First-principles data

With GGA-PBEsol, we obtain for orthorhombic Fe3CoPt4Ni4 (Pmm2) (+1.8% shear, axes [001] and [100]) a net spin moment of 1.21 μB per atom.